Compound & System & Theory & Remark & Result \\
\hline
OH-terminated α-cristobalite SiO₂(101) bearing 4.9 single Si–OH groups per square nanometer & C atom (bonded to 3 H and N; one of 6 alike) of intact adsorbed Ga(NMe2)3, surface concentration Γ = 0.61 nm⁻² & HSE06 ΔSCF on r2SCAN+rVV10 geometries & not checked against measurements; at best metastable, as a reacted form is lower & core-level C 1s binding-energy shift (relative to C bonded to 3 H and N in gaseous Ga(NMe2)3) 0.22 eV \\
niobium-doped β-Ga₂O₃ (C2/m) at a doping level of 9.5×10²⁰ cm⁻³ (2.5% of the gallium sites) & neutral dopants periodically arranged on Cs sites with 6-fold oxygen coordination, undoped lattice constants from r2SCAN, SOC omitted & TASK on r2SCAN geometries & the same calculation in HSE06 missed its lab check; its carriers are neither clearly free nor bound & computed shift in bandgap energy from the undoped to the doped crystal (host-like band edges) 0.092 eV \\
low-density non-crystalline InGaZnO₄ (mass density 4.75 g/cm³) & O atom (bonded to 1 In and 2 Ga; 3.58 Å from the defect) at interstitial H (charge +1; as a hydroxyl; nearest metals Zn at 2.4 Å, Ga at 2.5 Å, Ga at 2.6 Å, In at 2.8 Å and In at 3.0 Å) & LAK on r2SCAN geometries & such values missed their lab check; a learned potential made the glass; includes a lasting rearrangement of the glass & C_Q (e²qQ/h) of ¹⁷O -5.63 MHz \\
chlorine-terminated Si₀.₅Ge₀.₅ (100) in the 2×1 reconstruction with singly capped dimer atoms & one impact of a neutral 25 eV Ar atom, incident along the normal, aimed at a point 0.1 Å from the middle of the widest gap between the top atoms, on a line that passes 1.85 Å from Ge 1.2 Å below the top and 0.23 Å from Ge 2.5 Å below the top, slab at 0 K, depths below the host's highest atom, negative above it & r2SCAN molecular dynamics & one trajectory, not a mean & distance from the projectile to the nearest atom at 237.8 fs 3.90 angstrom \\
Ru(acac)2* → Ru(CH₃C(O)CHC(CH₂)O)(acac)* + H* on Ru(0001) & acac: acetylacetonate & harmonic transition-state theory on RPBE//rev-vdW-DF2 & - & log10(kf/s⁻¹) at 200 °C 10.7; log10(kf/s⁻¹) at 300 °C 11.1; log10(kf/s⁻¹) at 400 °C 11.5; 300 °C reverse rate constant per site at unit coverages, log10(k/s⁻¹) 5.0 \\
the gas-phase dissociation Nb(NtBu)F2 → Nb(NtBu)F + F & - & PBE0-D3(BJ)//ωB97X-D3(BJ) & not checked against measurements & bond dissociation energy at 0 K 6.28 eV \\
RuI₃* dissociation to RuI₂* + I* over the Ru/Si-terminated CsCl-type RuSi(110) slab & - & rev-vdW-DF2 & this method missed its lab check & transition-state energy relative to the adsorbed reactant 0.20 eV \\
isolated K atom on substrate-free 1H-MoS₂ single layer with a same-side S vacancy pair on nearest-neighbour sites of the upper face & - & rev-vdW-DF2 on r2SCAN+rVV10 geometries & not checked against measurements & activation energy for passing through the sheet from above, starting from the landing site 9.18 eV; through-sheet diffusion barrier from below, starting at the landing site 8.95 eV \\